A neutral oxygen interstitial defect (O_{i}) in trigonal potassium fluorogermanate (27-atom cell) was studied in DFT (PBEsol), where its largest displacement of a host atom equals 0.920 Å.